First-principles data

Sn at an Ti site in a-Ti38B25N37, averaged over sites; DFT (r2SCAN) (remark: not checked against measurements; a learned potential made the glass; some hops don't start from their lowest state; some hops differ from the host atom's; sites were chosen for an easy hop of the host's atom); binding energy to a neighboring Ti vacancy (positive = attractive): 0.29 eV; activation energy of the vacancy hop relative to that of Ti itself (difference in barriers minus vacancy binding): -1.25 eV
Zr at an Ti site in a-Ti42Si8N50, averaged over sites; DFT (r2SCAN) (remark: not checked against measurements; a learned potential made the glass; sites were chosen for an easy hop of the host's atom); binding energy to a neighboring Ti vacancy (positive = attractive): 0.01 eV; E_m into a neighbouring V_Ti: 0.80 eV
Pt at an Ti site in a-Ti42Si8N50, averaged over sites; PBEsol on r²SCAN geometries (remark: not checked against measurements; a learned potential made the glass; some hops don't start from their lowest state; some hops differ from the host atom's; only 2 sites gave a value; sites were chosen for an easy hop of the host's atom); binding energy to a neighboring Ti vacancy (positive = attractive): -0.11 eV
Li at an Ti site in a-Ti38B25N37, averaged over sites; PBEsol on r²SCAN geometries (remark: not checked against measurements; a learned potential made the glass; some hops don't start from their lowest state; only 2 sites gave a value; sites were chosen for an easy hop of the host's atom); binding energy to a neighboring Ti vacancy (positive = attractive): 0.01 eV; E_m into a neighbouring V_Ti: 0.18 eV; activation energy of the vacancy hop relative to that of Ti itself (difference in barriers minus vacancy binding): -1.17 eV
Li at an Ti site in a-TiB2, averaged over sites; DFT (r2SCAN) (remark: not checked against measurements; a learned potential made the glass; sites were chosen for an easy hop of the host's atom); binding energy to a neighboring Ti vacancy (positive = attractive): 0.00 eV
Pd at an Ti site in a-TiB2, averaged over sites; DFT (r2SCAN) (remark: not checked against measurements; a learned potential made the glass; some hops differ from the host atom's; sites were chosen for an easy hop of the host's atom); binding energy to a neighboring Ti vacancy (positive = attractive): 0.03 eV